Formula	Space group	Method	Result
BrFPd	No. 156	HSE06 with spin-orbit coupling	computed band-gap energy 2.3 eV
BiFePd6	No. 225	r2SCAN	ΔH_f -0.2 eV per atom